Formula	Symmetry	Case	Method	Remark	Stretching force constant between Ti and N (the nearest N) [eV/Å²]	Stretching force constant between Ti and N (the 2nd to 4th nearest N) [eV/Å²]
wurtzite InN	P63mc	Ti on In's site, charge +1	PBEsol	from a small supercell, whose images affect the defect strongly; the host's gap nearly or wholly closes in this functional	9.4	8.6